r2SCAN gives BaSeO4 (I41/a) a total magnetic moment per atom of 0.00 μB per atom.
vdW-DF-cx gives Sn₄Sb₂Se (No. 166) a total magnetic moment per atom of 0.00 μB per atom.
r2SCAN+rVV10 predicts that Tb₄O₃Cl₆ (No. 162) has a D_calc of 5.13 g/cm³ and a ΔE vs. competing phases of 37 meV/atom.
r2SCAN predicts that ZrI₂ (No. 31) has a conduction-band effective mass of 1.02 m0.
r2SCAN+rVV10 predicts that MoO(SeO₃)₂ (No. 1) has a formation energy of -1.22 eV atom⁻¹.
r2SCAN, of the electrons alone, at long wavelengths gives NaSrBN₂ (No. 39) a RI of 1.883 and a birefringence of 0.095.
r2SCAN+rVV10 gives Sb3O3(BO3) (R3) a total magnetic moment per atom of 0.00 μB per atom.
r2SCAN gives LiTaMnAs (No. 216) a formation energy of -0.11 eV atom⁻¹.